Calculated properties

r²SCAN predicts that SrPdGa2Ge (Imm2) has a worst-axis resistivity scaling figure of merit ρ0 × λ of 18.4 ×10⁻¹⁶ Ω m².